Computed values

| Compound | Space group | Theory | Lattice constant a [Å] | Lattice constant c [Å] | Density [g/cm³] | Mean distance to the nearest neighbour [Å] |
|---|---|---|---|---|---|---|
| Ge2SbGaTe5 | P3m1 | rev-vdW-DF2 | 4.194 | 16.71 | 6.359 | 2.926 |